aqueous [Si(C2H3NO2)(OH)3]⁻, trigonal bipyramidal, singlet, ligand bound by 1 O on N and 1 carbonyl O; ligand, in any protonation state: acetohydroxamate by B3LYP-D4/C-PCM with 12 explicit outer waters => mean bond length from Si to the ligand's O on N 1.720 Å, mean bond length from Si to the ligand's carbonyl O 1.841 Å, average silicon–hydroxide bond distance 1.694 Å, H-bond count with outer waters (solute as donor) 2, no. of H-bonds accepted from outer H₂O 7
[SiO(C2H3NO2)(OH)2]²⁻ dianion in the aqueous phase, tetrahedral, singlet, ligand bound by 1 O on N; ligand, in any protonation state: acetohydroxamate by B3LYP-D4/C-PCM with 12 explicit outer waters => mean bond length from Si to the ligand's O on N 1.679 Å, mean bond length ⟨Si–O_oxo⟩ 1.586 Å, average silicon–hydroxide bond distance 1.652 Å, H-bond count with outer waters (solute as donor) 1, no. of H-bonds accepted from outer H₂O 9